Computed values

Compound  Symmetry  Method  Magnetocrystalline anisotropy coefficient [MJ/m³]  Anisotropy energy E_ani [meV per magnetic atom]
LaFeC  Fmmm  r2SCAN with spin–orbit coupling  0.21  0.067